Simulation summary

1. Ti3Ru3Ni2Al2 [Amm2], (010) surface, 8.3 Å film: GGA-PBEsol surface energy 2.34 J/m2
2. scandium zinc gallium germanide Sc<sub>3</sub>ZnGa<sub>3</sub>Ge<sub>2</sub> [P-62m], (10-10) slab, 5.9 Å thin film: GGA-PBEsol surface energy 1.16 J/m2
3. Ti-V compound TiV<sub>5</sub> [Cmmm], (1 0 0) slab, 8.6 Å thin film: HSE06 hybrid DFT (remark: doubtful: it includes the strain energy of another functional's geometry) surface energy 2.41 J/m2
4. Fe-Co compound Fe<sub>2</sub>Co [Fmmm], (0 0 1) slab, 17.8 Å thin film: GGA-PBEsol surface energy 2.83 J/m2
5. post-perovskite CaSnO<sub>3</sub>, (1 1 0) slab, 9.0 Å thin film: r²SCAN+D3(BJ)-ATM surface energy 1.87 J/m2
6. V-Mn-Ga compound VMnGa [I4mm], (1 0 0) slab, 11.8 Å thin film: MACE-MPA-0 (machine-learned potential) surface energy 2.22 J/m2
7. Cu<sub>2</sub>GeSe<sub>3</sub> [Cmc2<sub>1</sub>], (1 0 0) slab, 17.5 Å thin film: MS-PBEl (remark: doubtful: it includes the strain energy of another functional's geometry) surface energy 0.10 J/m2
8. Ti-Nb-Ru compound TiNb<sub>2</sub>Ru<sub>3</sub> [P-3m1], (11-20) slab, 4.4 Å thin film: GGA-PBEsol surface energy 2.25 J/m2
9. Ca3STe2 [P-3m1], (11-20) surface, 6.4 Å film: r2SCAN meta-GGA surface energy 0.77 J/m2
10. Mg-Rh-Zn compound MgRhZn [I4/mmm], (0 0 1) slab, 13.6 Å thin film: GGA-PBEsol surface energy 0.85 J/m2
11. HgPo [P3<sub>1</sub>21], (10-10) slab, 5.3 Å thin film: rev-vdW-DF2 (remark: doubtful: it includes the strain energy of another functional's geometry) surface energy 0.40 J/m2
12. La-Pd-Sn compound LaPd<sub>2</sub>Sn<sub>2</sub> [C2/m], (0 1 0) slab, 10.2 Å thin film: HSE06 hybrid DFT (remark: doubtful: it includes the strain energy of another functional's geometry) surface energy 1.17 J/m2
13. ordered In<sub>0.5</sub>Al<sub>0.5</sub>Se [I4/mcm], (1 0 0) slab, 4.1 Å thin film: MACE-MPA-0 (machine-learned potential) surface energy 0.19 J/m2
14. scandium molybdenum silicide Sc<sub>2</sub>MoSi<sub>2</sub> [P4/mbm], (1 0 0) slab, 10.0 Å thin film: r²SCAN+SOC (remark: doubtful: it includes the strain energy of another functional's geometry) surface energy 2.33 J/m2
15. Ti-Nb-Fe compound Ti<sub>3</sub>NbFe<sub>2</sub> [P4/mmm], (1 1 0) slab, 6.2 Å thin film: MACE-MPA-0 (machine-learned potential) surface energy 2.07 J/m2
16. lithium gallium oxide LiGaO<sub>2</sub> [I-42d], (1 1 0) slab, 4.7 Å thin film: r²SCAN+D3(BJ)-ATM surface energy 1.56 J/m2
17. K2TlBr3 [Immm], (001) surface, 20.9 Å film: WC (remark: doubtful: it includes the strain energy of another functional's geometry) surface energy 0.20 J/m2
18. rubidium vanadium selenide Rb<sub>2</sub>VSe<sub>5</sub> [C2], (0 0 1) slab, 9.8 Å thin film: r2SCAN meta-GGA (remark: not the ground state) surface energy 0.29 J/m2
19. calcium ruthenium cobalt arsenide CaRuCoAs<sub>2</sub> [I-4m2], (1 0 0) slab, 7.9 Å thin film: GGA-PBEsol surface energy 1.43 J/m2
20. lithium gold phosphide LiAuP<sub>2</sub> [C2/m], (0 1 0) slab, 4.8 Å thin film: PET-OMat-S (machine-learned potential) surface energy 0.35 J/m2
21. Ca-Fe-Sn compound CaFeSn<sub>3</sub> [I4mm], (1 0 0) slab, 9.4 Å thin film: MACE-MPA-0 (machine-learned potential) (remark: doubtful: the cells may differ in a second way, such as a distortion that only some of them made, so their differences needn't come from the stated change) surface energy 0.57 J/m2
22. Co-Ag-Cu compound CoAg<sub>2</sub>Cu<sub>2</sub> [I4/mmm], (1 0 1) slab, 8.1 Å thin film: GAM (remark: doubtful: it includes the strain energy of another functional's geometry) surface energy 1.25 J/m2
23. BaAgZn2 [R3m], (11-20) surface, 9.0 Å film: HSE06 hybrid DFT (remark: doubtful: it includes the strain energy of another functional's geometry) surface energy 0.65 J/m2
24. ZrCd [P4/nmm], (100) surface, 9.2 Å film: r2SCAN meta-GGA surface energy 1.49 J/m2
25. Ti-Ru-Zn compound Ti<sub>3</sub>Ru<sub>4</sub>Zn [R-3m], (11-20) slab, 10.7 Å thin film: HSE06 hybrid DFT (remark: doubtful: it includes the strain energy of another functional's geometry) surface energy 2.58 J/m2
26. niobium platinum silicide NbPtSi [Pnma], (0 1 0) slab, 9.5 Å thin film: GGA-PBEsol surface energy 2.60 J/m2
27. Mg-Ni-In compound MgNi<sub>2</sub>In<sub>4</sub> [R-3m], (10-11) slab, 7.4 Å thin film: r2SCAN meta-GGA surface energy 0.89 J/m2
28. MgRh2Si [Fm-3m], (110) surface, 8.4 Å film: r2SCAN meta-GGA surface energy 1.52 J/m2
29. Pd-Ni-Au compound Pd<sub>2</sub>NiAu [P4/mmm], (1 1 0) slab, 7.9 Å thin film: r2SCAN meta-GGA surface energy 1.57 J/m2
30. Sc-Ir-Ni compound Sc<sub>4</sub>IrNi<sub>2</sub> [R-3m], (0001) slab, 7.2 Å thin film: DFT-LDA (remark: doubtful: it includes the strain energy of another functional's geometry) surface energy 1.18 J/m2
31. BaCa3Ge2 [Pmc21], (110) surface, 13.0 Å film: HSE12+SOC (remark: doubtful: it includes the strain energy of another functional's geometry) surface energy 0.64 J/m2
32. Ag-Al compound Ag<sub>6</sub>Al [C2/m], (0 0 1) slab, 18.8 Å thin film: HSE06 hybrid DFT (remark: doubtful: it includes the strain energy of another functional's geometry) surface energy 0.96 J/m2